Calculated properties

formula & case & functional & remark & ΔE_ads (negative means binding) [eV] \\
\hline
Sb(OEt)3 adsorbed on α-cristobalite SiO2(101) with 4.9 single silanols per nm² & coverage 0.61 per nm², intact & ωB97M-V//r2SCAN+rVV10 & the same calculation in r2SCAN+rVV10 missed its lab check & -1.31 \\
H2 adsorbed on the clean m-HfO2(-111) surface & coverage 0.76 per nm², intact & ωB97M-V//r2SCAN+rVV10 & - & -0.21 \\
N2 adsorbed on bare α-Al2O3(0001) & coverage 0.73 per nm², intact & RPBE-D3//r2SCAN+rVV10 & - & -0.36 \\
PH3 adsorption on NH2- and H-covered Si(100)-2×1, one NH2 and one H per dimer, all NH2 on the same side of the row & coverage 0.85 per nm², intact & rev-vdW-DF2//r2SCAN+rVV10 & not checked against measurements & -0.21 \\